First-principles data

crystal & case & theory & remark & result \\
\hline
dehydrated surface of amorphous SiO$_{2}$ bearing strained, exposed Si centers and 1.4 free OH groups per square nanometer & reaction [C2H6N]* + MoO2Cl2 → Cl* + [C2H6N]MoO2Cl at a full inhibitor layer of (dimethylamino)trimethylsilane (bound by SiMe3(NMe2) → SiC3H9* + C2H6N*; 0.7 per nm²), 1.45 nm² periodic slab model & rev-vdW-DF2//r2SCAN+rVV10 & not checked against measurements; one patch of a glass that a learned potential made; the slab has a lower form & ΔE‡ relative to the separated reactants 1.24 eV; energy barrier with respect to the adsorbed state 1.99 eV; reaction energy from the separated reactants to the adsorbed products -0.62 eV; reaction energy from the separated reactants to the separated products 0.03 eV \\
bare (0001) face of ruthenium & reaction TiCl4 → TiCl3* + Cl* at a full inhibitor layer of butanethiol (bound by BuSH → C4H9S* + ½ H2; 5.7 per nm²), less one molecule per cell,, 1.57 nm² periodic slab model & optB88-vdW//r2SCAN+rVV10 & not checked against measurements; the inhibitors move aside, over an unknown barrier; the top may be a constrained point on the way into the layer & ΔE‡ relative to the separated reactants -0.24 eV; TS energy on the inhibited surface relative to that on the uninhibited surface, each at its best site 2.43 eV \\
a-Si$_{2}$N$_{2}$O surface with 1.7 NH$_{2}$ nm⁻², 3.4 OH nm⁻² and 3.4 NH nm⁻² & reaction O-H* + Ge2H6 → O-GeH3* + GeH4, 1.18 nm² periodic slab model & ωB97M-V//r2SCAN+rVV10 with a CCSD(T) cluster correction & r2SCAN+rVV10 missed its lab check on barriers; a lower path may exist; its edge-sharing tetrahedra may be unusually reactive; one patch of a glass that a learned potential made; the saddle may be that of another motion; the slab has a lower form & ΔE‡ relative to the separated reactants 1.37 eV \\
amorphous Al2O3 with 7.2 OH per nm² & reaction [C6H5N]H* + AlMe3 → [C6H5N]AlMe2* + CH4 (AlMe3 = trimethylaluminium) at a full inhibitor layer of aniline (bound by aniline + OH* → C6H6N* + H2O; 4.5 per nm²), less one molecule per cell,, 1.11 nm² cell & rev-vdW-DF2//r2SCAN+rVV10 & not checked against measurements; one patch of a glass that a learned potential made; the slab has a lower form & ΔE‡ relative to the separated reactants 0.11 eV; energy barrier with respect to the adsorbed state 0.95 eV; reaction energy from the separated reactants to the adsorbed products -1.08 eV; reaction energy from the separated reactants to the separated products -1.11 eV \\
non-crystalline Si$_{3}$N$_{4}$ with 4.3 surface NH$_{2}$ and 4.3 surface NH per square nanometer & reaction [C2F3O2]* + HfCp(NMe2)3 → NMe2* + [C2F3O2]Hf(C5H5)(NMe2)2 (HfCp(NMe2)3 = (cyclopentadienyl)tris(dimethylamido)hafnium) at a full inhibitor layer of CF3COOH (bound by CF3COOH + NH2* → C2O2F3* + NH3; 3.4 per nm²), less one molecule per cell,, 1.16 nm² periodic slab model & rev-vdW-DF2//r2SCAN+rVV10 & not checked against measurements; a higher saddle may lie on the way; an unconfirmed saddle; its edge-sharing tetrahedra may be unusually reactive; one patch of a glass that a learned potential made; the slab has a lower form & ΔE‡ relative to the separated reactants 2.45 eV; energy barrier with respect to the adsorbed state 3.34 eV \\
bare TiN(100) & reaction Ru(EtCp)(dmpd) → Ru(EtCp)* + dmpd* (Ru(EtCp)(dmpd) = (2,4-dimethylpentadienyl)(ethylcyclopentadienyl)ruthenium) at a full inhibitor layer of 3-hexyne (bound by hexyne → C6H9* + ½ H2; 2.8 per nm²), 1.78 nm² cell & r2SCAN+rVV10 & not checked against measurements; from a constrained structure, not a true saddle & ΔE‡ relative to the separated reactants 4.41 eV; energy barrier with respect to the adsorbed state 5.27 eV; TS energy on the inhibited surface relative to that on the uninhibited surface, each at its best site 4.33 eV \\
bare (111) face of copper & reaction Ru(EtCp)2 → Ru(EtCp)* + EtCp* (Ru(EtCp)2 = bis(ethylcyclopentadienyl)ruthenium) at a full inhibitor layer of iodoethane (bound by EtI → C2H5* + I*; 2.7 per nm²), 1.48 nm² periodic slab model & optB88-vdW//r2SCAN+rVV10 & not checked against measurements; a surface atom is drawn up, over an unknown barrier; from a constrained structure, not a true saddle & ΔE‡ relative to the separated reactants 2.06 eV; energy barrier with respect to the adsorbed state 2.94 eV; TS energy on the inhibited surface relative to that on the uninhibited surface, each at its best site 2.29 eV \\
amorphous HfO$_{2}$ surface bearing 6.7 OH groups per nm² & reaction O-H* + Hf(NMe2)4 → O-Hf(NMe2)3* + HNMe2 (Hf(NMe2)4 = tetrakis(dimethylamido)hafnium) at a full inhibitor layer of hexamethyldisilazane (bound by SiMe3(NHSiMe3) + H* → SiC3H9* + SiC3H11N; 2.5 per nm²), 1.19 nm² periodic slab model & ωB97M-V//r2SCAN+rVV10 & not checked against measurements; one patch of a glass that a learned potential made; the top may be a constrained point on the way into the layer & ΔE‡ relative to the separated reactants 0.65 eV; energy barrier with respect to the adsorbed state 1.57 eV; TS energy on the inhibited surface relative to that on the uninhibited surface, each at its best site 2.78 eV \\
bare (110) face of tungsten & reaction HfCp(NMe2)3 → C11H22HfN3* + H* (by C-H scission; HfCp(NMe2)3 = (cyclopentadienyl)tris(dimethylamido)hafnium) at a full inhibitor layer of diethyl sulfide (bound by Et2S → C2H5S* + C2H5*; 2.7 per nm²), less one molecule per cell,, 1.48 nm² periodic slab model & optB88-vdW//r2SCAN+rVV10 & not checked against measurements; an unconfirmed saddle; the inhibitors move aside, over an unknown barrier & ΔE‡ relative to the separated reactants -0.81 eV; energy barrier with respect to the adsorbed state 0.38 eV; TS energy on the inhibited surface relative to that on the uninhibited surface, each at its best site 1.71 eV \\
non-crystalline MgSiO$_{3}$ & reaction Si-O + H2O → Si-OH + H-O of one molecule with one Si-O bond, for one 1.55 Å Si–O bond chosen for a low-energy transition state, attacked Si bonded to 4 O, leaving O bonded to 1 Si and 1 Mg with a bond angle of 151° & rev-vdW-DF2 on r2SCAN+rVV10 geometries & barely checked against measurements; a learned potential made the glass; other bonds change too; probably about 0.2 eV too low, to judge by coupled cluster on molecules; the search is unsure in glasses with a metal; the attacked bond doesn't fully break & energy of the transition state with respect to the separated reactants (free molecule and glass) 0.10 eV \\
non-crystalline GeO$_{2}$ & reaction Ge-O + HF → Ge-F + H-O of one molecule with one Ge-O bond, minimum over the sampled bonds of this type & r2SCAN on r2SCAN+rVV10 geometries & barely checked against measurements; a learned potential made the glass; probably about 0.2 eV too low, to judge by coupled cluster on molecules; the attacked bond doesn't fully break & energy of the transition state with respect to the separated reactants (free molecule and glass) -0.10 eV \\
amorphous TiO2 with 4.1 OH per nm² & reaction O-H* + HfCl4 → O-HfCl3* + HCl at a full inhibitor layer of bis(dimethylamino)dimethylsilane (bound by SiMe2(NMe2)2 + H* → SiC4H12N* + C2H7N; 2.0 per nm²), less one molecule per cell,, 1.46 nm² cell & r2SCAN+rVV10 & not checked against measurements; from a constrained structure, not a true saddle; one patch of a glass that a learned potential made & ΔE‡ relative to the separated reactants -1.35 eV; energy barrier with respect to the adsorbed state 0.36 eV; TS energy on the inhibited surface relative to that on the uninhibited surface, each at its best site 0.13 eV \\
amorphous Ta2O5 with 4.7 OH per nm² & reaction O-H* + MoO2Cl2 → O-MoO2Cl* + HCl at a full inhibitor layer of trimethoxy(propyl)silane (bound by Si(nPr)(OMe)3 + H* → SiC5H13O2* + CH4O; 1.6 per nm²), 1.27 nm² cell & rev-vdW-DF2//r2SCAN+rVV10 & not checked against measurements; one patch of a glass that a learned potential made; the slab has a lower form & ΔE‡ relative to the separated reactants -0.15 eV; energy barrier with respect to the adsorbed state 0.65 eV; TS energy on the inhibited surface relative to that on the uninhibited surface, each at its best site 0.99 eV; reaction energy from the separated reactants to the adsorbed products -0.60 eV; reaction energy from the separated reactants to the separated products -0.20 eV \\
bare (110) face of molybdenum & reaction [C6H5N]H* + GaCl3 → [C6H5N]GaCl2* + HCl at a full inhibitor layer of aniline (bound by aniline → C6H6N* + ½ H2; 2.6 per nm²), 1.54 nm² periodic slab model & rev-vdW-DF2//r2SCAN+rVV10 & not checked against measurements; from a constrained structure, not a true saddle; the true top may be higher & ΔE‡ relative to the separated reactants 0.64 eV; energy barrier with respect to the adsorbed state 1.98 eV \\